alpha-quartz SiO<sub>2</sub> [P3<sub>2</sub>21, No. 154], As-on-Si substitution paired with a F-on-O substitution (As<sub>Si</sub>–F<sub>O</sub>) by PBE0 → binding energy E<sub>b</sub> for As<sub>Si</sub> (q = +1) + F<sub>O</sub> (q = +1) -> (As<sub>Si</sub>–F<sub>O</sub>) (q = +2) (positive if bound) -1.06 eV, binding energy E<sub>b</sub> for As<sub>Si</sub> (q = -1) + F<sub>O</sub> (q = +1) -> (As<sub>Si</sub>–F<sub>O</sub>) (q = 0) (positive if bound) 4.15 eV, binding energy E<sub>b</sub> for As<sub>Si</sub> (q = -1) + F<sub>O</sub> (q = -1) -> (As<sub>Si</sub>–F<sub>O</sub>) (q = -2) (positive if bound) 0.58 eV
monoclinic HfO<sub>2</sub> [P2<sub>1</sub>/c, No. 14], Sc-on-Hf substitution paired with a Si-on-Hf substitution (Sc<sub>Hf</sub>–Si<sub>Hf</sub>) by hybrid DFT (HSE06) (remark: the host may rearrange around Sc_Hf(+1)) → binding energy E<sub>b</sub> for Fermi level at the host's own trapped hole's level (positive if bound) 0.42 eV
baddeleyite (ZrO<sub>2</sub>), Ca-on-Zr substitution paired with a Mg-on-Zr substitution (Ca<sub>Zr</sub>–Mg<sub>Zr</sub>) by hybrid DFT (HSE06) (remark: the host may rearrange around Ca_Zr–Mg_Zr(-1)) → binding energy E<sub>b</sub> for Ca<sub>Zr</sub> (q = -1) + Mg<sub>Zr</sub> (q = 0) -> (Ca<sub>Zr</sub>–Mg<sub>Zr</sub>) (q = -1) (positive if bound) 1.24 eV
InGaZnO<sub>4</sub> [P2/m, No. 10], Zn vacancy paired with a H interstitial (V<sub>Zn</sub>–H<sub>i</sub>), compositionally ordered alloy by hybrid DFT (HSE06) (remark: the host may rearrange around v_Zn–H_i(+2); a lower state of v_Zn–H_i(+2) may be missing; the host may rearrange around v_Zn(+1); a lower state of v_Zn(+1) may be missing) → binding energy E<sub>b</sub> for V<sub>Zn</sub> (q = +1) + H<sub>i</sub> (q = +1) -> (V<sub>Zn</sub>–H<sub>i</sub>) (q = +2) (positive if bound) 0.71 eV
beta-Si<sub>3</sub>N<sub>4</sub>, O-on-N substitution paired with a P-on-Si substitution (O<sub>N</sub>–P<sub>Si</sub>) by hybrid DFT (HSE06) (remark: the host may rearrange around O_N(-1)) → binding energy E<sub>b</sub> for O<sub>N</sub> (q = -1) + P<sub>Si</sub> (q = +1) -> (O<sub>N</sub>–P<sub>Si</sub>) (q = 0) (positive if bound) 3.01 eV, binding energy E<sub>b</sub> for O<sub>N</sub> (q = -1) + P<sub>Si</sub> (q = -1) -> (O<sub>N</sub>–P<sub>Si</sub>) (q = -2) (positive if bound) 1.98 eV
Si, substitutional Ge dopant paired with a substitutional Te dopant (Ge<sub>Si</sub>–Te<sub>Si</sub>) by hybrid DFT (HSE06) → binding energy E<sub>b</sub> for Ge<sub>Si</sub> (q = 0) + Te<sub>Si</sub> (q = +2) -> (Ge<sub>Si</sub>–Te<sub>Si</sub>) (q = +2) (positive if bound) 0.07 eV, binding energy E<sub>b</sub> for Ge<sub>Si</sub> (q = 0) + Te<sub>Si</sub> (q = +1) -> (Ge<sub>Si</sub>–Te<sub>Si</sub>) (q = +1) (positive if bound) 0.05 eV, binding energy E<sub>b</sub> for Ge<sub>Si</sub> (q = 0) + Te<sub>Si</sub> (q = 0) -> (Ge<sub>Si</sub>–Te<sub>Si</sub>) (q = 0) (positive if bound) 0.04 eV
GaN, In-on-Ga substitution paired with a Si-on-Ga substitution (In<sub>Ga</sub>–Si<sub>Ga</sub>) by hybrid DFT (HSE06) → binding energy E<sub>b</sub> for In<sub>Ga</sub> (q = 0) + Si<sub>Ga</sub> (q = +1) -> (In<sub>Ga</sub>–Si<sub>Ga</sub>) (q = +1) (positive if bound) 0.09 eV
HfZrO4 [Pc], La on Hf's site next to Y on Zr's site, an ordered alloy by hybrid DFT (HSE06) (remark: the host may rearrange around La_Hf–Y_Zr(+1); the host may rearrange around La_Hf(+1)) → binding energy E<sub>b</sub> for La<sub>Hf</sub> (q = +1) + Y<sub>Zr</sub> (q = 0) -> (La<sub>Hf</sub>–Y<sub>Zr</sub>) (q = +1) (positive if bound) 0.70 eV
A-type La<sub>2</sub>O<sub>3</sub>, F-on-O substitution paired with a Ge-on-La substitution (F<sub>O</sub>–Ge<sub>La</sub>) by hybrid DFT (HSE06) (remark: a level of F_O(0) may be missing) → binding energy E<sub>b</sub> for neutral defects (positive if bound) 2.65 eV
β-Ga2O3 [C2/m], N on O's site next to a vacancy of Ga by hybrid DFT (HSE06) (remark: N_O–v_Ga can rearrange into a lower defect; v_Ga can rearrange into a lower defect) → binding energy E<sub>b</sub> for N<sub>O</sub> (q = 0) + V<sub>Ga</sub> (q = -3) -> (N<sub>O</sub>–V<sub>Ga</sub>) (q = -3) (positive if bound) -0.16 eV
Si<sub>2</sub>N<sub>2</sub>O [Cmc2<sub>1</sub>, No. 36], P-on-Si substitution paired with a H interstitial (P<sub>Si</sub>–H<sub>i</sub>) by PBE0 → binding energy E<sub>b</sub> for P<sub>Si</sub> (q = +1) + H<sub>i</sub> (q = -1) -> (P<sub>Si</sub>–H<sub>i</sub>) (q = 0) (positive if bound) 1.46 eV, binding energy E<sub>b</sub> for P<sub>Si</sub> (q = -1) + H<sub>i</sub> (q = -1) -> (P<sub>Si</sub>–H<sub>i</sub>) (q = -2) (positive if bound) 0.33 eV
alpha-Al2O3 [R-3c], C on Al's site next to Cl on O's site by hybrid DFT (HSE06) (remark: C_Al–Cl_O(-2) can rearrange into a lower defect; C_Al–Cl_O(-2) has rearranged away from the named sites; C_Al–Cl_O can rearrange into a lower defect; the host may rearrange around C_Al(-3)) → binding energy E<sub>b</sub> for C<sub>Al</sub> (q = -3) + Cl<sub>O</sub> (q = +1) -> (C<sub>Al</sub>–Cl<sub>O</sub>) (q = -2) (positive if bound) 3.30 eV
zinc-blende GaAs [F-43m], As on Ga's site next to C on As's site by DFT (r2SCAN) → binding energy E<sub>b</sub> for As<sub>Ga</sub> (q = +2) + C<sub>As</sub> (q = -1) -> (As<sub>Ga</sub>–C<sub>As</sub>) (q = +1) (positive if bound) 0.51 eV, binding energy E<sub>b</sub> for As<sub>Ga</sub> (q = +1) + C<sub>As</sub> (q = -1) -> (As<sub>Ga</sub>–C<sub>As</sub>) (q = 0) (positive if bound) 0.27 eV, binding energy E<sub>b</sub> for As<sub>Ga</sub> (q = 0) + C<sub>As</sub> (q = -1) -> (As<sub>Ga</sub>–C<sub>As</sub>) (q = -1) (positive if bound) 0.07 eV
CdTe, Cl-on-Te substitution paired with a Te vacancy (Cl<sub>Te</sub>–V<sub>Te</sub>) by hybrid DFT (HSE06) → binding energy E<sub>b</sub> for Fermi energy at the valence band edge (positive if bound) -0.51 eV
h-BN [P63/mmc], vacancy of B next to interstitial H by PBE0 (remark: v_B can rearrange into a lower defect) → binding energy E<sub>b</sub> for V<sub>B</sub> (q = -1) + H<sub>i</sub> (q = +1) -> (V<sub>B</sub>–H<sub>i</sub>) (q = 0) (positive if bound) 3.52 eV, binding energy E<sub>b</sub> for V<sub>B</sub> (q = -1) + H<sub>i</sub> (q = 0) -> (V<sub>B</sub>–H<sub>i</sub>) (q = -1) (positive if bound) 5.43 eV, binding energy E<sub>b</sub> for V<sub>B</sub> (q = -1) + H<sub>i</sub> (q = -1) -> (V<sub>B</sub>–H<sub>i</sub>) (q = -2) (positive if bound) 4.26 eV
alpha-quartz GeO<sub>2</sub>, Si-on-Ge substitution paired with an O vacancy (Si<sub>Ge</sub>–V<sub>O</sub>) by DFT (r2SCAN) (remark: Si_Ge–v_O(+2) may not be converged) → binding energy E<sub>b</sub> for Si<sub>Ge</sub> (q = 0) + V<sub>O</sub> (q = +2) -> (Si<sub>Ge</sub>–V<sub>O</sub>) (q = +2) (positive if bound) -0.09 eV